Calculated properties

Al2GaIn2Sb5 (I-4m2, no. 119)
functional: HSEsol
calculated smallest direct gap: 0.914 eV

(100)-oriented Al2InNP2 surface (Imm2, no. 44), t_film = 7.5 Å
functional: vdW-DF2
ionization energy: 5.66 eV

kullerudite (NiSe2), (100) surface plane, t_film = 9.7 Å
functional: r2SCAN meta-GGA
surface energy: 0.73 J/m2

CoSi (R-3m)
functional: mBEEF
net moment: 0.46 μB/atom